Calculated properties

## Al1 B1 C1 Mg1 O6 (space group P2/c)
r²SCAN+rVV10 results
V/N: 8.5 A^3/atom

## Ca1 Co1 N1 (space group P4<sub>2</sub>/mmc), temperature: 300
Boltzmann equation in the hybrid HSE06 results
phonon ⟨Γ/ω⟩ at 300 K (HSE06, BTE): 1.15 %